montroydite (mercury(II) oxide), uniaxial ε_[100] = +1.5%, ε$_{⊥}$ = 0 by PBEsol+D3(BJ) (remark: doubtful: it relaxed to a cell whose proportions differ from the given one's by over 8%; without LO-TO splitting) => highest Γ-point phonon frequency 460 cm-1
VRuCoPt (Pmmm) by r²SCAN => bulk modulus B$_{0}$ 287 GPa
Sc3In3SnSe8 (R-3m) by GGA-PBEsol => density of electronic states g(E) within roughly 0.4 eV on either side of the Fermi level 0.215 states/eV per atom
W3C (Pnma), on the lattice of Cr3C by HISS => calculated band gap 0.00 eV
rhombohedral Co-Fe compound CoFe (R$\bar{3}$m, rhombohedral) by mBEEF => density of electronic states g(E) within roughly 0.2 eV on either side of the Fermi level 0.707 states/eV per atom, average band velocity magnitude at E$_{F}$ 3.776 10⁵ m/s, near-E$_{F}$ spin polarization -62.54 %, maximum local spin moment 2.715 Bohr magnetons; vs expt.: CoFe (CuZn type, Pm-3m): ordered moment = 3 μB (for Fe, ordered state)
orthorhombic Ni-Sn compound Ni$_{5}$Sn (Cmmm, orthorhombic) by PET-OMat-S (machine-learned potential) (remark: without LO-TO splitting) => highest Γ-point phonon frequency 260 cm-1
tetragonal ordered Ca$_{3}$Si$_{0.5}$Ge$_{0.5}$O (P4/mmm, tetragonal) by HSE => second-order elastic constant C$_{33}$ 136.8 GPa, second-order elastic constant C$_{44}$ 55.38 GPa, Poisson's ratio (Voigt–Reuss–Hill average) 0.164, polycrystalline longitudinal sound velocity 6.802 km/s, polycrystalline shear wave velocity 4.313 km/s, Debye temperature from elastic constants 512.8 K
monoclinic Ca$_{3}$MgW$_{4}$O$_{16}$ (calcium magnesium tungsten oxide) (C2, monoclinic) by MACE-MPA-0 (machine-learned potential) => cell volume per atom 13.1 A^3/atom